Mo1 N2 Si1 (space group No. 156) was studied in DFT-PBEsol, where its lowest optical phonon at the zone centre (negative if imaginary) equals 193.3 cm⁻¹.
N1 Zn1 Zr2 (space group No. 166) was studied in DFT (r2SCAN), where its density equals 6.761 g/cm³, its mean distance to the nearest neighbour equals 2.428 Å, its lattice constant a equals 3.279 Å, its lattice constant c equals 20.72 Å and its mean distance from the Zn site to its 12 nearest neighbours equals 3.092 Å.
Within hybrid DFT (HSE06), Zr2MnCo6Sn3 (space group Immm) (remark: doubtful) is found to have an energy of formation of -0.4 eV per atom.
Within MACE-MPA-0 (machine-learned potential), Mg1 S1 Sc2 Se1 Te2 (space group No. 1) is found to have a lowest optical phonon at the zone centre (negative if imaginary) of 46.59 cm⁻¹.
Sn3P4 (space group P-43m) was studied in DFT (r2SCAN), where its hole mass (harmonic mean over directions) equals 0.408 m_e.
As1 Cs1 Na2 (space group No. 225) was studied in AM05, where its hole mass (harmonic mean over directions) equals 0.179 m_e, its elastic constant C11 equals 38.47 GPa, its elastic constant C12 equals 9.46 GPa, its elastic constant C44 equals 0.17 GPa and its shear modulus (Hill average) equals 9.24 GPa.
Cu4 Nb1 Pd1 (space group No. 216) was studied in r²SCAN+SOC, where its density of states within about 0.2 eV of the Fermi level equals 0.622 states/eV per atom.
C1 S3 Sc4 (space group No. 65) was studied in PET-MAD-S 1.6 (machine-learned potential), where its bulk modulus equals 100 GPa.